First-principles data

Crystal	Symmetry	Functional	Magnetization M [μB/atom]
F₂MnNiO₂	P2/c	r2SCAN+U	0.00
S₃SeW₂	P6̄m2	HSE06+D3	0.00
GeHfN₄Nb	C222₁	DFT (r2SCAN)	0.00
Cu₆LuO₂₂Ta₇	R3̄	r2SCAN+U	0.00
Ca₄SnTe₅	C2/m	DFT (r2SCAN)	0.00
CSY₂	P6₃/mmc	hybrid DFT (HSE06)	0.00
Sr₃WO₆ (tristrontium tungstate)	P2₁/c	DFT (r2SCAN)	0.00
Ba₈CuGa₂N₈Zn	C2/m	optB86b-vdW	0.00